We ran PBE on a Ta-for-Ti substitution in Ti2CSn MAX phase (6.25% Ta) and found that its average DOS within approximately ±0.4 eV of the Fermi level is 0.521 states/eV per atom. We ran PBE on a (11-20) slab of HfMoCN [P3m1] (6.0 Å film) and found that its workfunction is 3.93 eV. When a neutral Ge vacancy defect (site 1 of 2) in a sheet of GeAsSe (24-atom cell) is calculated with r2SCAN+D3(BJ), the ionisation energy is 5.21 eV. We ran PBEsol on a neutral Ge-on-Si antisite in Y2GeSiO7 [Cm] (55-atom cell) and found that its mean outward NN displacement Δr around the defect is 0.104 angstrom and its maximum host-atom displacement is 0.350 angstrom. We ran r2SCAN on TaNbSb2 [Imm2] (remark: doubtful: it includes the strain energy of another functional's geometry) and found that its ΔEf is -0.10 eV/atom. When a (1 1 0) slab of rutile-type SiO2 (15.0 Å film) is calculated with HSE06, the CBM depth below vacuum is 3.65 eV. In experiments on SiO2 (amorphous), the electron affinity is 0.9 eV (300 K, approximate). When a (11-20) slab of Ti2ZrCN2 [P3m1] (4.6 Å film) is calculated with PBEsol, the workfunction is 3.47 eV. We ran AM05 on a Te-for-I substitution in KIF4 [Fmmm] (1 in 4) and found that its net spin magnetization integrated over the cell is 1 μB and its largest local spin magnetic moment μ_spin is 0.465 μB. When ZrPI [P3m1] is calculated with PBE+D3(BJ), the electron effective mass is 0.69 mₑ. When a (0 0 1) slab of rutile GeO2 [P4_2/mnm] (7.2 Å film) is calculated with PBE+rVV10L (remark: doubtful: it includes the strain energy of another functional's geometry), the specific surface energy is 2.26 J/m^2. When a vanadium-for-W substitution in tungsten molybdenum oxide (WMoO6) [Pc] (1 in 4) is calculated with r2SCAN+rVV10 (remark: doubtful), the net spin magnetization integrated over the cell is 0.380 μB and the largest local spin magnetic moment μ_spin is 0.044 μB. When In5GaAl2P6As2 [Cm] is calculated with PBE, the hole eff. mass (directional harmonic avg.) is 0.138 mₑ and the mixing energy relative to Ga3AlP3As and In3AlP3As in the R3m structure is 9.182 meV/atom. When rhombohedral Sb is calculated with PBE (remark: doubtful), the average DOS within approximately ±0.2 eV of the Fermi level is 0.086 states/eV per atom. When a (1 0 0) slab of FeB-type TiSi [Pnma] (12.9 Å film) is calculated with PBEsol, the specific surface energy is 2.60 J/m^2. We ran PBEsol on a (0 0 1) slab of α-MoSi2 (7.8 Å film) and found that its specific surface energy is 2.57 J/m^2. We ran PBEsol on a neutral Ti vacancy in Zr2TiN3 [P-3m1] (24-atom cell, from the pure elements) and found that its E_f is 3.96 eV. We ran r2SCAN on a neutral C vacancy defect in Zr2CSn MAX phase (32-atom cell, from the pure elements) and found that its E_f is 3.32 eV. When the (11-20) surface of CoFe [R-3m] (6.4 Å film) is calculated with EAM (force field), the specific surface energy is 2.02 J/m^2. We ran rVV10 on MoPtS3Se [Pm] and found that its mean spacing of neighbouring layers is 6.218 angstrom. We ran PBE on a neutral In self-interstitial in In3P2Sb [P2] (24-atom cell, from the pure elements) and found that its E_f is 2.09 eV. We ran PET-OMAD-S (machine-learned potential) on Ge2BiSbTe5 [Cm] (remark: doubtful: the cell and its end members may not have kept one structure) and found that its mixing energy relative to Ge2Sb2Te5 and Ge2Bi2Te5 in the Cm structure is 0.089 meV/atom. When a Hg-for-Li substitution in half-Heusler LiZnN (1 in 16) is calculated with r2SCAN+D3(BJ) (remark: doubtful: it includes the strain energy of another functional's geometry), the substitution energy E_sub is 6.00 eV. We ran r2SCAN on magnesium zinc sulfide (Mg7ZnS8) [Cmmm] and found that its a is 7.337 angstrom, its cell parameter along the b axis is 10.37 angstrom and its unit cell dimension c is 7.337 angstrom. We ran MACE-MPA-0 (machine-learned potential) on LuNbO4 [P21] and found that its average volume per atom is 12.0 Å³/atom.